Computed values

| formula | space group | system | method | remark | result |
|---|---|---|---|---|---|
| amorphous Ga-Zn mixed oxide with a molar Ga-to-Zn ratio of 1:1 | - | O atom (bonded to 3 Ga; 3.22 Å from the defect) at interstitial H (charge -1; as a hydroxyl; nearest metals Zn at 2.4 Å, Ga at 2.5 Å, Ga at 2.6 Å, Zn at 2.7 Å and Ga at 3.0 Å) | HSE06 on r²SCAN geometries | such values missed their lab check; a learned potential made the glass; metals trap two of the electrons; includes a lasting rearrangement of the glass | ¹⁷O quadrupole coupling C_Q (eQV_zz/h) 4.62 MHz |
| HfO$_2$($\bar{1}$11) (monoclinic, hydroxylated, 2.3 terminal OH + 2.3 bridging OH + 2.3 H$_2$O per nm²) | - | surface O atom (bonded to H and Hf; accepting an H bond from N, donating an H bond to O; level with the adsorbate-free surface's top heavy atom) beside reacted Zr(NMe2)4 (turned into C8H26N4Zr (with H2 from the slab, on O)), coverage 0.76 per nm² | r²SCAN+rVV10 | other products may be lower | O-H bond distance 0.97 Å; O-Hf bond distance 2.05 Å; H···A contact length of the donated hydrogen bond (A = O) 2.15 Å; H···A distance as acceptor A in N–H···A 1.69 Å |
| amorphous Ga$_2$O$_3$ (a-Ga$_2$O$_3$) | - | Ga atom (neighbours O at 1.83, 1.85, 1.86 and 1.88 Å; nearest metal Ga at 2.92 Å), defect-free, quenched sample 5 | r²SCAN ΔSCF | not checked against measurements; a learned potential made the glass | gallium 2p core-level binding energy minus its mean value in the film without defects 0.38 eV |
| alpha-aluminum(III) oxide | R$\bar{3}$c | pair made of F incorporated on the O sublattice and Hf incorporated on the Al sublattice, in its lowest form at each charge | DD-r²SCAN | the supercell may bias an open shell's anisotropy; not checked against measurements | minimum principal component of the elastic dipole tensor, charge state +1, Fermi level at the valence band maximum (positive for expansion) 13.8 eV; middle eigenvalue of the elastic dipole tensor, charge state +1, E$_F$ at the valence band maximum (positive for lattice expansion) 18.9 eV; P$_1$ in the +1 charge state for E$_F$ = E$_v$ (elastic dipole principal values ordered P$_1$ ≥ P$_2$ ≥ P$_3$, positive for dilatation of the crystal) 35.2 eV |
| α-cristobalite SiO$_2$(101) surface with 4.9 single silanol groups per nm² | - | band of the Ga-O stretch of O bonded to Ga and Hf (the higher in wavenumber of 2 such; one mode per cell) at the reacting site after the step Hf-O-H* + GaMe3 → Hf-O-GaMe2* + CH4 (earlier: HfCl4 binds at O-H and loses Cl as HCl, then H2O replaces the grafted group's Cl with OH, releasing HCl (three times)), 1.6 nm² cell | PBEsol | the product may have lower forms | average bond length for the stretching mode 1.926 Å |
| Ga_As near the pseudomorphic In$_{0.5}$Ga$_{0.5}$As/InP(001) heterointerface | - | 1.0 Å into the In0.5Ga0.5As from interface 1, at a site bonded to 1 Ga + 3 In, Fermi level at the VBM of In0.5Ga0.5As, against α-Ga and grey As | HSE06 | one site in one model; a hybrid's energy for a metal is a doubtful reference; not checked against measurements | E^f (q = -1) 2.65 eV; E^f (q = -2) 3.51 eV |
| zinc-blende ZnSe | - | P incorporated on the Se sublattice, net spin 1 μB at charge 0 and 0 μB at charge -1 | HISS + one-dimensional multiphonon theory with HSE06 coupling | from an extrapolated curve; near or past the s-wave limit, so it only shows fast capture; such values missed their lab check badly, and real capture can be far faster | direct multiphonon-emission cross section for valence-band hole capture at room temperature, q = -1 7.8e-13 cm² |
| isolated Ag adatom at the B-type step (triangular microfacet) on Rh(111) | - | - | PBEsol | the same calculation in r2SCAN+rVV10 missed its lab check on barriers | activation energy for adatom hopping on the upper terrace 0.095 eV; ledge diffusion barrier, hopping at the foot of the step 0.460 eV; interlayer hopping barrier E$_a$, upper step edge → lower terrace 0.495 eV; Ehrlich–Schwöbel barrier via hopping (saddle-point energy at the step minus that on the terrace) 0.425 eV; activation energy for step descent via the exchange mechanism, starting at the upper edge 0.941 eV; additional step-edge barrier for exchange descent, taken as descent saddle energy minus terrace saddle energy 0.871 eV |